DFT results

Compound & Symmetry & Case & Functional & Remark & Result & experimental value \\
\hline
Al$_{4}$GaP$_{4}$As & R3m & - & AM05 & doubtful: it includes the strain energy of another functional's geometry & energy of formation -0.5 eV per atom & - \\
WSeTe & Cm & neutral Cu$_\text{i}$, 24-atom cell, μ$_{i}$ = μ$_{i}$(pure element) & r2SCAN+rVV10 & doubtful: it includes the strain energy of another functional's geometry & defect formation energy 1.6 eV & - \\
AuNa$_{3}$S$_{2}$ & R$\bar{3}$c & - & GGA-PBEsol & - & lattice constant a 7.613 Å; lattice constant c 16.50 Å & a = 7.623, c = 16.672 Å (single crystal, X-ray diffraction) \\
IrCoCl$_{6}$ & C2 & 2D sheet, 2 layers thick & HSE06 & - & electron affinity 4.9 eV & - \\